DFT (LDA) gives a neutral missing Al atom (VAl) in rhombohedral GaAlO₃ (space group #161) (40-atom cell, from the pure elements) (remark: doubtful: it includes the strain energy of another functional's geometry) a defect formation energy of 13.16 eV.